Pd3Cu2In2 (R-3m), +1% biaxial strain in the (0001) plane | r2SCAN meta-GGA | mean atomic volume 16.0 Å^3/atom
Ta₃MoW₂C₃ (#156) | DFT-LDA (remark: doubtful: it includes the strain energy of another functional's geometry) | formation energy -0.39 eV/atom
Na₂ThAs₂ (#164) | HSE06 hybrid DFT | calculated minimum direct band gap 2.087 eV | G_VRH 29.78 GPa | VRH-averaged elastic modulus E 73.43 GPa | elastic constant C11 100.1 GPa | elastic constant C12 29.54 GPa | elastic constant C13 26.51 GPa
C₆H₄Br₂S (#14) | SG4 (remark: doubtful) | electron effective mass 6.06 m_0
Zr₃HfCN₃ (#123) | PET-OMat-S (machine-learned potential) | G_VRH 150.4 GPa | VRH-averaged elastic modulus E 372.8 GPa | elastic constant C11 495.1 GPa | elastic constant C12 109.8 GPa | elastic constant C13 109.0 GPa | elastic constant C33 498.1 GPa
Cu₂MnGeS₂Te₂ (#5) | DFT (PBEsol) | mean atomic volume 22.2 Å^3/atom
Ta₂Pt (#140) | HSE06 hybrid DFT (remark: doubtful: it includes the strain energy of another functional's geometry) | formation energy -0.54 eV/atom
Mo2WCo3AlGe2 (Pm) | r2SCAN meta-GGA | mean atomic volume 13.2 Å^3/atom
Fe₂YO (#74) | DFT (PBEsol) | density of electronic states g(E) within roughly 0.2 eV on either side of the Fermi level 0.565 states/eV per atom | spin polarisation of the electronic states near the Fermi level -44.60 % | maximum local spin moment 0.993 μ_B
CsZn₄Bi₃ (#123) | HSE06 hybrid DFT (remark: doubtful: it includes the strain energy of another functional's geometry) | formation energy -0.11 eV/atom
ZrCoGa₅ (#123), on the lattice of LuCoGa5 | HSE06 hybrid DFT | calculated Eg 0.00 eV
CuAgHgSnTe₄ (#82), +1.5% biaxial strain in the (001) plane | SevenNet-0 (machine-learned potential) | mean atomic volume 33.4 Å^3/atom
ordered Al₀.₈In₀.₂P₀.₄Sb₀.₆ (#44), -0.75% uniaxial strain along [001] | WC | electron effective mass 0.38 m_0
ZrGeSiN₄ (#74), +1% biaxial strain in the (001) plane, other dimensions held | r2SCAN meta-GGA | calculated Eg 0.80 eV
Co₃Pd₂Fe₃ (#156) | MACE-MPA-0 (machine-learned potential) | elastic constant C44 38.85 GPa | Poisson's ratio (Voigt–Reuss–Hill average) 0.359 | polycrystalline longitudinal elastic wave velocity vl 4.917 km/s | transverse acoustic velocity vT in polycrystalline form 2.304 km/s | θD from elastic constants 330.6 K
NaCdSi (#129) | DFT-LDA | calculated Eg 0.00 eV
K₂Ag₂CuPdS₄ (#8), on the lattice of K2Na2CuPdS4 | optB88-vdW (remark: doubtful: a control may not isolate what it is meant to, or may not be quite as described) | density of electronic states g(E) within roughly 0.2 eV on either side of the Fermi level 0.227 states/eV per atom
NaSrLaBr₆ (#143) | G0W0+BSE (remark: doubtful) | lowest direct exciton binding energy 0.962 eV | E_opt (first bright exciton) 5.750 eV | refractive index at λ = 589 nm from the Bethe–Salpeter equation 1.930
Mo₃GeSi₅ (#107), -1% biaxial strain in the (110) plane | r2SCAN meta-GGA | calculated Eg 0.00 eV
AuCoO2 (P63/mmc), -0.75% uniaxial strain along [0001] | DFT-LDA (remark: doubtful: the gap is so narrow that the bands may be crossed or inverted) | calculated Eg 0.06 eV
Hf₄ZrSnN₈ (#38), -1.2% uniaxial strain along [010] | HSE06 hybrid DFT | calculated Eg 0.91 eV
Mo₃Pd₂ (#139) | rMS-RPBEl | formation energy 0.02 eV/atom
Sr₂YO₃F (#129) | optPBE-vdW (remark: doubtful: it includes the strain energy of another functional's geometry) | formation energy -3.43 eV/atom
LiCdPS₄ (#82) | SevenNet-0 (machine-learned potential) | formation energy -0.63 eV/atom
CdI2-type VTe₂, +3% biaxial strain in the (0001) plane, other dimensions held | rev-vdW-DF2 (remark: doubtful) | MAE per atom (> 0 for easy axis) -0.269 meV/atom | magnetocrystalline anisotropy energy per unit volume (positive values favor an easy axis) -1.644 MJ/m³
CsAgBr₂I (#139) | DFT (PBEsol) | mean atomic volume 32.9 Å^3/atom
RbPrSe2 (R-3m), at 0.5 GPa | r2SCAN meta-GGA | magnetization M 0.50 μB per atom
Au₇Si₂ (#164) | BEEF-vdW | mean atomic volume 18.2 Å^3/atom
Ca₃Hf₂S₇ (#139), on the lattice of Ca3Hf2Se7 | HSE06 hybrid DFT | calculated minimum direct band gap 1.962 eV
AgGaSe₂O₈ (#12), +1.2% uniaxial strain along [001] | r2SCAN meta-GGA | calculated minimum direct band gap 1.803 eV
ZrPt₂Se₆ (#12) | rev-vdW-DF2 | formation energy -0.65 eV/atom
RhAgIr6 (P4/mmm) | PET-OMat-S (machine-learned potential) | mean atomic volume 14.8 Å^3/atom